The initial uptake of SiHCl3 with no inhibitor on bare Si(100), with buckled dimers (p(2×2)) versus amorphous Al2O3 with 7.2 OH per nm² (precursor at 10 Pa) was studied in transition-state theory on r2SCAN+rVV10 (no better than guessing on published processes) (remark: this method missed its lab check on sticking probabilities; first steps on ideal surfaces, not a film's selectivity; one patch of a glass that a learned potential made; the slab has a lower form; this approach missed its lab check on selectivity), where its log10 R_uptake(bare Si) − log10 R_uptake(Al2O3) at 400 °C equals -2.8, its log10 R_uptake(bare Si) − log10 R_uptake(Al2O3) at 500 °C equals -2.8 and its log10 R_uptake(bare Si) − log10 R_uptake(Al2O3) at 600 °C equals -2.9.